Simulation summary

orthorhombic ordered Sc<sub>0.8</sub>Ga<sub>0.2</sub>N (Immm) was studied in SCAN+rVV10 (remark: doubtful: it includes the strain energy of another functional's geometry), where its formation energy per atom equals -1.83 eV per atom.
Within AM05, MnFePd2Ni4 (Pm) (remark: doubtful: it includes the strain energy of another functional's geometry) is found to have a formation energy per atom of -0.06 eV per atom.
Within rev-vdW-DF2, monoclinic Mo<sub>2</sub>WSe<sub>3</sub>Te<sub>3</sub> (Cm) is found to have a formation energy per atom of -0.40 eV per atom.
tetragonal Ni<sub>2</sub>Ta<sub>3</sub> (I4/mmm) was studied in SevenNet-0 (machine-learned potential), where its formation energy per atom equals -0.22 eV per atom.
Cu2C3S3 (P-1) was studied in DFT-LDA (remark: doubtful: it includes the strain energy of another functional's geometry), where its formation energy per atom equals 0.00 eV per atom.
Within r2SCAN meta-GGA, hexagonal ordered YTe<sub>0.5</sub>S<sub>0.5</sub> (P6<sub>3</sub>/mmc) is found to have a formation energy per atom of -1.97 eV per atom.
MoCuAl2 (P4/mmm) was studied in HSE06 hybrid DFT, where its formation energy per atom equals -0.27 eV per atom.
Within DFT-LDA, hexagonal ordered W<sub>0.4</sub>Mo<sub>0.6</sub>N (P-6m2) (remark: doubtful: it includes the strain energy of another functional's geometry) is found to have a formation energy per atom of -0.65 eV per atom.
Within r2SCAN meta-GGA, monoclinic Ni<sub>8</sub>Co<sub>4</sub>Fe (C2/m) is found to have a formation energy per atom of -0.03 eV per atom.
Within rVV10, tetragonal Al<sub>8</sub>Ni<sub>4</sub>Co<sub>3</sub>Mn (I4/mmm) is found to have a formation energy per atom of -0.58 eV per atom.
Within DFT (PBEsol), tetragonal Cu<sub>2</sub>NiTi (P4/nmm) is found to have a formation energy per atom of -0.20 eV per atom.
Be2HgZnSe4 (Cm) was studied in r2SCAN+D3(BJ), where its formation energy per atom equals -0.64 eV per atom.
orthorhombic Ag<sub>3</sub>Cu<sub>5</sub>Rb<sub>2</sub>Fr<sub>6</sub> (Fmmm) was studied in DFT (PBEsol), where its formation energy per atom equals 0.50 eV per atom.
Ca5Ir3O12 (P-62m) was studied in SevenNet-l3i5 (machine-learned potential), where its formation energy per atom equals -1.93 eV per atom.
tetragonal Nb<sub>4</sub>MoTa<sub>3</sub>Hf<sub>4</sub> (I4mm) was studied in DFT (PBEsol), where its formation energy per atom equals 0.04 eV per atom.
Within SOGGA, Ba2Sr2Zn (I4/mmm) (remark: doubtful: it includes the strain energy of another functional's geometry) is found to have a formation energy per atom of -0.03 eV per atom.